Computed values

harmonic transition-state theory on r²SCAN+rVV10//rev-vdW-DF2 predicts that the reaction Al(CH3CH(CH2)CH3)(dmap)* → Al(dmap)* + CH3CH(CH2)CH3* on Al-terminated Ni2Al3(10-11) (dmap: 1-dimethylamino-2-propoxide) (remark: the same calculation in rev-vdW-DF2 missed its lab check on barriers) has a base-10 logarithm of the forward reaction rate constant in s⁻¹ at 200 °C of 2.0, a base-10 logarithm of the forward reaction rate constant in s⁻¹ at 300 °C of 3.9, a base-10 logarithm of the forward reaction rate constant in s⁻¹ at 400 °C of 5.2 and a log10 k$_b$ (s⁻¹ per site, unit coverages) at 300 °C of 3.0.
LAK on r²SCAN geometries predicts that an O atom (bonded to 2 In and 1 Zn; to 3 In and 1 Zn without the defect; 2.86 Å from the defect) at an O vacancy (charge +2; the missing O was bonded to 2 In and 1 Zn; nearest metals Zn at 2.4 Å, Zn at 2.6 Å, In at 2.7 Å, In at 3.0 Å and In at 3.1 Å) in In-Ga-Zn oxide (amorphous, 2:1:3 metal atomic ratio) (remark: such values missed their lab check; a learned potential made the glass) has an oxygen-17 quadrupolar coupling C_Q of 2.73 MHz.
RPBE//rev-vdW-DF2 gives the splitting of surface-bound CH$_3$CH$_2$OH into surface-bound CH$_2$CH$_2$OH and one H adatom on Mo(110) with C6H5C2H5 preadsorbed at an areal density of 1.7 nm⁻² (1.75 nm² cell, PhEt: ethylbenzene) (remark: the search may have missed a lower arrangement of the layer) a reverse barrier referenced to the products adsorbed separately of 1.08 eV.
DD-r²SCAN predicts that Ni$_{Ga}$ in gallium arsenide (ground-state configuration in each charge state) has a (1−/0) thermodynamic transition level above the valence band edge of 0.29 eV, a ∂(ε(0/-1) − E$_{VBM}$)/∂P of 10 meV/GPa and a pressure dependence of the (0/-1) level depth below E$_C$, d(E$_C$ − E$_T$)/dP of 103 meV/GPa. In the lab, GaAs (F-43m) shows a defect level above the valence band of 0.38 eV (for Ni, acceptor, bulk material).
DFT-r2SCAN gives an excess In atom in non-crystalline La$_2$Si$_2$O$_7$ (charge +1 e, most stable site in each amorphous cell, cell-averaged) (remark: a learned potential made the glass) a QTAIM charge of In of 0.82 e and a total magnetic moment of 0.0 μB.
r²SCAN on r²SCAN+rVV10 geometries gives a C atom (bonded to O and Co; C-O 1.16 Å, C-Co 1.73 Å) of intact adsorbed Co(CO)3(NO) on hydroxylated ($\bar{1}$11) surface of monoclinic HfO$_2$ with 2.3 terminal and 2.3 bridging OH groups per nm² (surface coverage 0.76 nm⁻²) (remark: a bond of the surface opens; less sure, as electrons probably drifted into a level that the hole pulls down) a Bader charge on C in the core-hole state, including the charge of the hole of 0.37 e and an adsorbate's uptake of Bader electrons in response to core ionisation (overstates the charge transfer) of 0.21.
ωB97M-V/SMD//B3LYP-D4 predicts that the second intermediate in the aqueous cleavage of the Si-O bond of Si(CF3)(OH)2-OSiH3 (a cluster model of a low-k film or a silane's monolayer) by HF (3 further explicit waters, etchant at 1 mol/L, associative path; at this point: adduct) has a bond order (Wiberg) of the Si–O linkage to the departing fragment of 0.41, a central Si atomic charge (IAO) of 1.79 e, a q$_{IAO}$(leaving O) of -0.87 e and a Wiberg bond index (WBI) for the new Si-F bond of 0.51.
LAK on r²SCAN geometries predicts that a Zn atom (bonded to 4 O at 1.94 to 2.00 Å) in In-Ga-Zn oxide (amorphous, 1:3:2 metal atomic ratio) (defect-free quenched configuration #8) (remark: such values missed their lab check; a learned potential made the glass; the sign means little, as η is near 1) has a ⁶⁷Zn C_Q of 7.1 MHz.
HSE06 on r²SCAN geometries gives an extra Sc atom in porous organosilicate glass (SiCOH) with two methyl groups to three Si (+1 charge state, average over supercells) (remark: not checked against measurements; the glass is a bond-switching model; a lower path may be missing; a saddle is unconfirmed) a migration barrier over 10 Å from the lowest-energy site of 3.13 eV.
RPBE//r²SCAN+rVV10 gives the removal of one surface atom as MgBr2(g) on HBr-covered MgO(100) (8.5 HBr/nm², initially bare) (periodic surface cell, 1.41 nm² in area) (remark: not checked against measurements; a rebuilt layer, which a real surface needn't reach; an upper bound) a removal energy at the easiest site found, with any ligands taken from the surface of 2.60 eV.
HSE06 on r²SCAN+rVV10 geometries predicts that a polar o-phase (Pca21) Hf$_{0.5}$Zr$_{0.5}$O$_2$ (101) film with 8 layers of metal ions and vacuum on both sides (polar axis c, Hf and Zr in alternate planes, with 1 × (O replaced by N on the positive face and H⁺ added on the negative face) per 37 Å² cell) (remark: not checked against measurements; the bare film is only metastable) has a total-energy change from the pristine slab per charge pair introduced at the surfaces, with NH$_3$ as reactant and H$_2$O as product (negative = exothermic) of 0.203 eV.
ωB97X-D3(BJ) gives the gas-phase proton-transfer reaction Si(CH$_3$)$_2$(NH$_2$)$_2$ + NH$_3$ → Si(CH$_3$)(NH$_2$)$_3$ + CH$_4$ a r(Si–C) of the reacting bond in the first reactant of 1.87 angstrom, a Mayer's bond order for the reacting silicon-carbon bond in the first-listed reactant of 1.11, a Hirshfeld charge of Si in the first reactant of 0.43 e, a length of the hydrogen–nitrogen bond that reacts in the second reactant of 1.01 angstrom and a Mayer bond order of the second reactant's reacting hydrogen–nitrogen bond of 1.00.
DFT-r2SCAN gives an O atom (bonded to 4 In; 2.86 Å from the defect) at interstitial H (charge +1; as a hydroxyl; nearest metals In at 2.3 Å, In at 2.6 Å, In at 2.7 Å, In at 2.9 Å and In at 3.3 Å) in amorphous In-Ga-Zn oxide (In:Ga:Zn = 3:1:1) (remark: such values missed their lab check; a learned potential made the glass; includes a lasting rearrangement of the glass; the sign means little, as η is near 1) an oxygen-17 quadrupolar coupling C_Q of 2.15 MHz and a η (EFG) of 0.90.
G0W0@ωB97X-D3(BJ)//ωB97X-D3(BJ) gives gaseous Hf(OiPr)4 (name: tetraisopropoxohafnium) (remark: not checked against measurements) a negative of the energy of occupied level 1 relative to vacuum, counted from the highest, degenerate levels grouped of 9.7 eV, a negative of the energy of occupied level 2 relative to vacuum, counted from the highest, degenerate levels grouped of 10.2 eV, a negative of the energy of occupied level 3 relative to vacuum, counted from the highest, degenerate levels grouped of 10.4 eV, a negative of the energy of occupied level 4 relative to vacuum, counted from the highest, degenerate levels grouped of 10.7 eV, a negative of the energy of occupied level 5 relative to vacuum, counted from the highest, degenerate levels grouped of 12.6 eV and a negative of the energy of occupied level 6 relative to vacuum, counted from the highest, degenerate levels grouped of 12.8 eV.
DFT-HSE06 gives an O atom (bonded to 2 Si at 1.62 to 1.66 Å with an angle of 129°; 5.2 Å from the defect's centre; 0.8 Å into the amorphous SiO2 from the interface) at interstitial H (charge 0; spin moment 1 μB; 0.9 Å into the amorphous SiO2 from the interface) in a stack of Si$_{0.75}$Ge$_{0.25}$(001)/SiO$_2$ heterostructure with the Si$_{0.75}$Ge$_{0.25}$ epitaxially strained to Si (remark: one small model of the interface; the alloy is an ordered stand-in) an O IAO charge (ground state) of -0.89 e.
RPBE on r²SCAN geometries gives Ca on Hf's site in HfN [Fm-3m] (remark: not checked against measurements) a Ca impurity formation energy, referenced to bulk Ca and bulk Hf of 0.45 eV.
DFT-HSE06 predicts that the (C$_{O}$–V$_{O}$) defect complex in beta-gallium oxide (charge -1, spin 1/2, on the O site with 3 Ga at a mean 1.91 Å and the O site with 4 Ga at a mean 2.01 Å, about Cs symmetry, nucleus: O with 4 Ga at 1.89 to 2.06 Å, 1.89 Å from the atom with the most spin) (remark: this charge is never the stable one) has an isotropic part of the ¹⁷O hyperfine tensor of -44.8 MHz, an anisotropic part b of the ¹⁷O hyperfine interaction (A∥ = a$_{iso}$ + 2b) of -8.68 MHz, a ¹⁷O quadrupole coupling constant of -2.10 MHz, a quadrupole asymmetry parameter of 0.06, a net spin within the atom's Voronoi cell of 0.053 electrons and a local s-channel spin population (PAW-sphere projection) of 0.005 electrons.
r²SCAN+rVV10 gives Sc/P co-substituted Hf$_{0.5}$Zr$_{0.5}$O$_2$ (monoclinic, P21/c) with cation fractions of 9.38% and 9.38%, respectively (zero stress, one Hf$_{13}$Zr$_{13}$Sc$_3$P$_3$O$_{64}$ special quasirandom structure (SQS)) a Q$_{Bader}$(Sc), mean of 2.12 e, a Q$_{Bader}$(Hf), mean of 2.72 e, a Q$_{Bader}$(Zr), mean of 2.68 e, a Q$_{Bader}$(P), mean of 3.87 e and a Q$_{Bader}$(O), mean of -1.38 e.
PBEsol on HSE06 geometries gives the (Al$_{Ti}$–H$_{i}$) defect complex in tetragonal strontium titanate [#140] (charge +1, spin 1/2, about C1 symmetry, nucleus: Al with 6 O at 1.85 to 2.06 Å and 1 H at 2.06 Å, part of the defect, 1.89 Å from the atom with the most spin) (remark: some of the distortion may be the host's own) a ²⁷Al quadrupolar coupling constant of 4.72 MHz and a net spin within the atom's Voronoi cell of -0.007 electrons.
DFT-HSE06 gives oxygen interstitial close to the amorphous HfO$_2$/amorphous SiO$_2$ interface (amorphous HfO$_2$ layer, 5.3 Å away from interface 1, bonded to 2 oxygen when the charge is +2 and to 3 hafnium when it is -2, Fermi level at the top of the valence band of amorphous HfO$_2$, with respect to O$_2$ molecules) (remark: one site in one model; the defect moves or rebonds away from this site; not converged with the cell's size; not checked against measurements) a formation energy (q = 0) of 1.08 eV.
DFT-PBEsol predicts that the band of the In-O stretch of OH bonded to Al and In (mixed with the bend of OH bonded to Al and In; the higher in wavenumber of 2 such; one mode per cell) at the reacting site before the step O-H* + O-AlMe2* → (O)2AlMe* + CH4 (earlier: AlMe3 monomer binds at O-H and loses Me as CH4) on amorphous InGaZnO$_4$ with 6.9 OH/nm² (computational cell 1.2 nm² in area) (remark: not checked against measurements; one small patch, and a learned potential made the glass; rough, from few k-points) has an in-plane IR intensity per cell (x + y) of 31 km/mol.
r²SCAN+rVV10 predicts that ClF$_3$ adsorbed on the clean Ta(110) surface (coverage 0.81 per nm², reacted: split into Cl (on Ta) and 3 × F (on Ta), 3 Cl-F bonds opened) has a ΔE$_c$,nl on adsorption (nonlocal dispersion term) of -0.39 eV.
DFT-r2SCAN gives P on Te's site next to interstitial H in ZnTe [F-43m] (in its lowest form at each charge) (remark: the pair may not be bound; not checked against measurements) a (2−/0) thermodynamic transition level above the valence band edge of 1.58 eV, a ∂(ε(0/-2) − E$_{VBM}$)/∂P of -28 meV/GPa and a pressure dependence of the (0/-2) level depth below E$_C$, d(E$_C$ − E$_T$)/dP of 129 meV/GPa.
PBE0-D3(BJ)//ωB97X-D3(BJ) predicts that the gas-phase protolysis IrF6 + H2O2 → Ir(OOH)F5 + HF (remark: the same calculation in ωB97M-V missed its lab check on activation energies; strong spin-orbit coupling is left out) has a transition-state enthalpy relative to the free reactants at 298 K for the quartet pathway of 16.3 kJ/mol.